Simulation summary

Ga on Si's site near the interface of amorphous SiO2 on amorphous InGaZnO4 (5.7 Å into the amorphous SiO2 from interface 2, at a site bonded to 4 O) was studied in HSE06 (remark: one site in one model; a metastable level; this method missed its lab check), where its transition level above valence band of amorphous InGaZnO4 (0/-1) equals 0.92 eV, its transition level below conduction band of amorphous InGaZnO4 (0/-1) equals 1.71 eV, its transition level above valence band of amorphous SiO2 (0/-1) equals 1.70 eV and its transition level below conduction band of amorphous SiO2 (0/-1) equals 5.77 eV.

A substitutional Cu impurity at the Y site (Cu_{Y}) in C-type Y2O3 (charge 0, spin 1, on the Y site with 6 O at a mean 2.28 Å, about S6 symmetry, nucleus: O with 1 Cu at 2.13 Å and 3 Y at 2.28 to 2.32 Å, 2.13 Å from the atom with the most spin, mean of 6 alike) was studied in r2SCAN on HSE06 geometries, where its quadrupole coupling eQVzz/h of ¹⁷O equals -4.79 MHz and its net spin on the atom (in its Voronoi cell) equals 0.168 electrons.

Within r2SCAN+rVV10, initially bare tetragonal SrTiO3(001), SrO-ended, after adsorbing 0.8 HCl per nm² (1.21 nm² cell) (remark: from a provisional projection) is found to have a mean H-O ICOHP (added H bonded to 1 O) of -9.42 eV and a mean H-O bond order ICOBI (added H bonded to 1 O) of 0.73.

Within transition-state theory on PBE0-D3(BJ) on r2SCAN+rVV10 geometries, one CH4 molecule in GeS2 in the amorphous state (remark: not checked against measurements; a learned potential made the glass; uncertain by an order of magnitude or more; a real film may be far more permeable; in some cells the top is approximate, as no saddle converged, or what the saddle joins is unconfirmed, or the barrier is only a lower bound for its path, or one of the path's saddles is unconfirmed, so the barrier may be too low) is found to have a log10 of the permeability in mol/(m s Pa) (dilute gas, 25 °C, median over 5 cells) of -22.0, a log10 of the permeability in mol/(m s Pa) (dilute gas, 200 °C, median over 5 cells) of -19.3 and a log10 of the permeability in mol/(m s Pa) (dilute gas, 400 °C, median over 5 cells) of -17.9.